Simulation summary

| Compound | Case | Method | Remark | Result |
|---|---|---|---|---|
| reaction in water in which H2O2, acting with HCl, oxidizes the Si–Ge bond of SiH(GeH3)2-GeH3 (a molecular model of SiGe) | one-step oxidation by 1 molar preassociated etchant with 3 added explicit waters | ωB97M-V/SMD//B3LYP-D4 | this method missed its lab check; the change with temperature is unreliable; ωB97M-V's barriers for Ge and SiGe are far above those from measured etch rates | Gibbs energy barrier at 80 °C (largest rise from the reactants or any minimum reached first) 151.3 kJ/mol; log10 of the Eyring rate per bond in s⁻¹ (80 °C, 1 mol/L of preassociated etchant) -9.5 |
| aqueous F⁻ attack on the Si-H bond of Si(SiH3)2(OH)-H, a cluster model of silicon, in the presence of NH4⁺ | associative mechanism, 3 additional explicit waters, preformed etchant complex at 1 mol/L | ωB97M-V/SMD//B3LYP-D4 | this method missed its lab check; the change with temperature is unreliable | Gibbs energy barrier at 80 °C (largest rise from the reactants or any minimum reached first) 81.3 kJ/mol; log10 of the Eyring rate per bond in s⁻¹ (80 °C, 1 mol/L of preassociated etchant) 0.8 |
| H3PO4-mediated Si–O bond hydrolysis in SiF3–OSi(OSiH3)3 (SiO2 cluster model) in water | explicit solvation by 3 further H2O, 1 mol dm⁻³ etchant, by an associative mechanism | ωB97M-V/SMD//B3LYP-D4 | this method missed its lab check; the change with temperature is unreliable | Gibbs energy barrier at 80 °C (largest rise from the reactants or any minimum reached first) 43.4 kJ/mol; log10 of the Eyring rate per bond in s⁻¹ (80 °C, 1 mol/L of etchant) 6.4; Gibbs energy barrier at 160 °C (largest rise from the reactants or any minimum reached first) 61.1 kJ/mol; log10 of the Eyring rate per bond in s⁻¹ (160 °C, 1 mol/L of etchant) 5.6 |
| the aqueous cleavage of the Si-H bond of SiF3-H by HF2⁻ with NH4⁺ | 3 further explicit waters, etchant at 1 mol/L, its parts already together, associative path | ωB97M-V/SMD//B3LYP-D4 | this method missed its lab check; the change with temperature is unreliable; rough, as its top isn't a saddle | Gibbs energy barrier at 80 °C (largest rise from the reactants or any minimum reached first) 40.5 kJ/mol; log10 of the Eyring rate per bond in s⁻¹ (80 °C, 1 mol/L of preassociated etchant) 6.9 |
| the aqueous cleavage of the Si-Ge bond of Si(OH)3-GeH3 (a cluster model of SiGe) by water (helped by H3PO4) | 3 further explicit waters, etchant at 1 mol/L, associative path | ωB97M-V/SMD//B3LYP-D4 | this method missed its lab check; the change with temperature is unreliable; ωB97M-V's barriers for Ge and SiGe are far above those from measured etch rates | Gibbs energy barrier at 80 °C (largest rise from the reactants or any minimum reached first) 101.5 kJ/mol; log10 of the Eyring rate per bond in s⁻¹ (80 °C, 1 mol/L of etchant) -2.2; Gibbs energy barrier at 160 °C (largest rise from the reactants or any minimum reached first) 118.9 kJ/mol; log10 of the Eyring rate per bond in s⁻¹ (160 °C, 1 mol/L of etchant) -1.4 |
| aqueous cleavage of the Si-As bond of SiH2(OH)-AsH2 (a cluster model of arsenic-doped silicon) by acid hydrolysis with H3O⁺ | explicit solvation by 3 further H2O, 1 mol dm⁻³ etchant, by an associative mechanism | ωB97M-V/SMD//B3LYP-D4 | this method missed its lab check; the change with temperature is unreliable; probably too high, as the hydronium must stay beside the bond | Gibbs energy barrier at 80 °C (largest rise from the reactants or any minimum reached first) 98.7 kJ/mol; log10 of the Eyring rate per bond in s⁻¹ (80 °C, 1 mol/L of etchant) -1.7; Gibbs energy barrier at 160 °C (largest rise from the reactants or any minimum reached first) 114.2 kJ/mol; log10 of the Eyring rate per bond in s⁻¹ (160 °C, 1 mol/L of etchant) -0.8 |
| aqueous oxidation of the Ge-Ge bond of Ge(OGeH3)3-GeH3 (a cluster model of germanium under its native oxide) by peracetic acid | 3 more waters included explicitly, 1 mol dm⁻³ etchant, oxidation proceeds stepwise | ωB97M-V/SMD//B3LYP-D4 | this method missed its lab check; the change with temperature is unreliable; B3LYP-D4 and ωB97M-V disagree, so the saddle may be misplaced; ωB97M-V's barriers for Ge and SiGe are far above those from measured etch rates | Gibbs energy barrier at 80 °C (largest rise from the reactants or any minimum reached first) 117.0 kJ/mol; log10 of the Eyring rate per bond in s⁻¹ (80 °C, 1 mol/L of etchant) -4.4 |
| the aqueous cleavage of the Si-N bond of Si(OH)3-NH2 (a cluster model of silicon nitride) by HF2⁻ | 4 further explicit waters, etchant at 1 mol/L, associative path | ωB97M-V/SMD//B3LYP-D4 | this method missed its lab check; the change with temperature is unreliable; ωB97M-V's Si-N barriers are far below those from measured etch rates | Gibbs energy barrier at 80 °C (largest rise from the reactants or any minimum reached first) 34.8 kJ/mol; log10 of the Eyring rate per bond in s⁻¹ (80 °C, 1 mol/L of etchant) 7.7 |
| aqueous cleavage of the Si-O bond of Si(CH3)2-O in the ring Si(CH3)2O(SiH2O)2 (a cluster model of a low-k organosilicate) by HF with H3O⁺ | 3 extra explicit H2O, [preassociated etchant] = 1 M, direct route, no adduct | ωB97M-V/SMD//B3LYP-D4 | this method missed its lab check; the change with temperature is unreliable | Gibbs energy barrier at 80 °C (largest rise from the reactants or any minimum reached first) 94.2 kJ/mol; log10 of the Eyring rate per bond in s⁻¹ (80 °C, 1 mol/L of preassociated etchant) -1.1 |
| the aqueous oxidation of the Ge-H bond of GeH(SiH3)2-H (a cluster model of SiGe) by H2O2 with NH3 | 3 further explicit waters, etchant at 1 mol/L, its parts already together, one-step oxidation | ωB97M-V/SMD//B3LYP-D4 | this method missed its lab check; the change with temperature is unreliable; B3LYP-D4 and ωB97M-V disagree, so the saddle may be misplaced; probably too high, as this functional overestimates saddles with a long O-O bond; ωB97M-V's barriers for Ge and SiGe are far above those from measured etch rates | Gibbs energy barrier at 80 °C (largest rise from the reactants or any minimum reached first) 163.3 kJ/mol; log10 of the Eyring rate per bond in s⁻¹ (80 °C, 1 mol/L of preassociated etchant) -11.3 |
| aqueous-phase scission of the aluminum–oxygen bond in AlF2(H2O)-OAl(OH)2(H2O) (a molecular model for Al2O3) by H2O2 (whose oxygen–oxygen bond stays intact) | with 3 extra explicit water molecules and 1 M etchant, route where the new group first attaches to the metal | ωB97M-V/SMD//B3LYP-D4 | this method missed its lab check; the change with temperature is unreliable; the metal has fewer neighbors than in many solids, so may react far more easily than its film; the metal may hold too few waters; ωB97M-V's barriers on metals are below measured ones; forms with a further bridge, which can be much lower, were left out | Gibbs energy barrier at 80 °C (largest rise from the reactants or any minimum reached first) 61.2 kJ/mol; log10 of the Eyring rate per bond in s⁻¹ (80 °C, 1 mol/L of etchant) 3.8 |
| the aqueous oxidation of the In-P bond of InCl2(H2O)-PH2 (a cluster model of InP) by Br2 | 3 further explicit waters, etchant at 1 mol/L, multistep oxidation | ωB97M-V/SMD//B3LYP-D4 | this method missed its lab check; the change with temperature is unreliable; rough, as its top isn't a saddle; the metal has fewer neighbors than in many solids, so may react far more easily than its film; the metal may hold too few waters; ωB97M-V's barriers on metals are below measured ones | Gibbs energy barrier at 80 °C (largest rise from the reactants or any minimum reached first) 29.1 kJ/mol; log10 of the Eyring rate per bond in s⁻¹ (80 °C, 1 mol/L of etchant) 8.6 |
| the aqueous cleavage of the Ge-O bond of Ge(OH)3-OSiH3 (a cluster model of SiGe's oxide) by HF | 6 further explicit waters, etchant at 1 mol/L, associative path | ωB97M-V/SMD//B3LYP-D4 | this method missed its lab check; the change with temperature is unreliable | Gibbs energy barrier at 80 °C (largest rise from the reactants or any minimum reached first) 49.5 kJ/mol; log10 of the Eyring rate per bond in s⁻¹ (80 °C, 1 mol/L of etchant) 5.5 |
| aqueous HF-assisted peracetic acid oxidation of the Ge-H bond of Ge(SiH3)3-H, a cluster model for SiGe | one-step oxidation by 1 molar preassociated etchant with 3 added explicit waters | ωB97M-V/SMD//B3LYP-D4 | this method missed its lab check; the change with temperature is unreliable; B3LYP-D4 and ωB97M-V disagree, so the saddle may be misplaced; probably too high, as this functional overestimates saddles with a long O-O bond; ωB97M-V's barriers for Ge and SiGe are far above those from measured etch rates | Gibbs energy barrier at 80 °C (largest rise from the reactants or any minimum reached first) 137.0 kJ/mol; log10 of the Eyring rate per bond in s⁻¹ (80 °C, 1 mol/L of preassociated etchant) -7.4 |
| OH⁻/N(CH3)4⁺-driven aqueous cleavage of the Si-N bond in the SiO_xN_y model cluster Si(OSiH3)(NH2)2-NHSiH3 | associative mechanism, 3 additional explicit waters, preformed etchant complex at 1 mol/L | ωB97M-V/SMD//B3LYP-D4 | this method missed its lab check; the change with temperature is unreliable; probably overstates the barrier, as another protonated group would leave first; ωB97M-V's Si-N barriers are far below those from measured etch rates | Gibbs energy barrier at 80 °C (largest rise from the reactants or any minimum reached first, even off the path) 61.9 kJ/mol; log10 of the Eyring rate per bond in s⁻¹ (80 °C, 1 mol/L of preassociated etchant) 3.7 |
| oxidation of the Si–Si bond in the silicon cluster model SiH2(SiH3)-SiH3 by HO2⁻ in aqueous solution | stepwise oxidation, etchant concentration 1 mol/L, no extra explicit H2O | ωB97M-V/SMD//B3LYP-D4 | this method missed its lab check; the change with temperature is unreliable; with so few waters the barrier may be far off | Gibbs energy barrier at 80 °C (largest rise from the reactants or any minimum reached first) 35.7 kJ/mol; log10 of the Eyring rate per bond in s⁻¹ (80 °C, 1 mol/L of etchant) 7.6 |
| Si cluster model SiH(SiH3)2-H undergoing Si-H oxidation by H2O2 in water | 2 more waters included explicitly, 1 mol dm⁻³ etchant, oxidation proceeds stepwise | ωB97M-V/SMD//B3LYP-D4 | this method missed its lab check; the change with temperature is unreliable | Gibbs energy barrier at 80 °C (largest rise from the reactants or any minimum reached first) 150.8 kJ/mol; log10 of the Eyring rate per bond in s⁻¹ (80 °C, 1 mol/L of etchant) -9.4 |
| acetic acid-assisted hydrolysis of the Si-N bond of Si(OH)3-N(SiH3)2 (a cluster model of silicon nitride) in aqueous solution | explicit solvation by 3 further H2O, 1 mol dm⁻³ etchant, by an associative mechanism | ωB97M-V/SMD//B3LYP-D4 | this method missed its lab check; the change with temperature is unreliable; ωB97M-V's Si-N barriers are far below those from measured etch rates | Gibbs energy barrier at 80 °C (largest rise from the reactants or any minimum reached first) 88.9 kJ/mol; log10 of the Eyring rate per bond in s⁻¹ (80 °C, 1 mol/L of etchant) -0.3 |
| the aqueous oxidation of the Ge-H bond of Ge(GeH3)3-H (a cluster model of germanium) by H2O2 with F⁻ | 3 further explicit waters, etchant at 1 mol/L, its parts already together, one-step oxidation | ωB97M-V/SMD//B3LYP-D4 | this method missed its lab check; the change with temperature is unreliable; B3LYP-D4 and ωB97M-V disagree, so the saddle may be misplaced; probably too high, as this functional overestimates saddles with a long O-O bond; ωB97M-V's barriers for Ge and SiGe are far above those from measured etch rates | Gibbs energy barrier at 80 °C (largest rise from the reactants or any minimum reached first) 165.2 kJ/mol; log10 of the Eyring rate per bond in s⁻¹ (80 °C, 1 mol/L of preassociated etchant) -11.6 |
| the aqueous cleavage of the In-O bond of In(OH)F(H2O)-OIn(OH)2(H2O) (a cluster model of In2O3) by acid hydrolysis with H3O⁺ | 3 further explicit waters, etchant at 1 mol/L, hydrolysis | ωB97M-V/SMD//B3LYP-D4 | this method missed its lab check; the change with temperature is unreliable; the metal has fewer neighbors than in many solids, so may react far more easily than its film; the metal may hold too few waters; ωB97M-V's barriers on metals are below measured ones; forms with a further bridge, which can be much lower, were left out | Gibbs energy barrier at 80 °C (largest rise from the reactants or any minimum reached first) 43.3 kJ/mol; log10 of the Eyring rate per bond in s⁻¹ (80 °C, 1 mol/L of etchant) 6.5; Gibbs energy barrier at 160 °C (largest rise from the reactants or any minimum reached first) 44.9 kJ/mol; log10 of the Eyring rate per bond in s⁻¹ (160 °C, 1 mol/L of etchant) 7.5 |
| aqueous-phase H3O⁺-promoted hydrolysis of the Si–O linkage in Si(OH)3-OH | explicit solvation by 2 further H2O, 1 mol dm⁻³ etchant, by an associative mechanism | ωB97M-V/SMD//B3LYP-D4 | this method missed its lab check; the change with temperature is unreliable; probably too high, as the hydronium must stay beside the bond | Gibbs energy barrier at 80 °C (largest rise from the reactants or any minimum reached first) 65.7 kJ/mol; log10 of the Eyring rate per bond in s⁻¹ (80 °C, 1 mol/L of etchant) 3.2; Gibbs energy barrier at 160 °C (largest rise from the reactants or any minimum reached first) 78.7 kJ/mol; log10 of the Eyring rate per bond in s⁻¹ (160 °C, 1 mol/L of etchant) 3.5 |